Compound & Case & Functional & Remark & EB(Hf 4f7/2) (adsorbate-free surface E_vac = 0, calibrated to one experimental line) [eV] \\
\hline
aminated m-HfO2(001) (3.8 μ-NH2 nm⁻², 3.8 μ-OH nm⁻²) & surface Hf atom (bonded to 5 O and N, and to N of the adsorbate; 1.2 Å below the adsorbate-free surface's top heavy atom) beside intact adsorbed aniline, coverage 0.95 × 10¹⁴ cm⁻² & HSE06 ΔSCF on r2SCAN+rVV10 geometries & its lab check passed, but had no case like this; the surface is metastable, as it has a lower form; its calibration, in a metal, may not carry over; less sure for a transition metal in a compound & 20.55 \\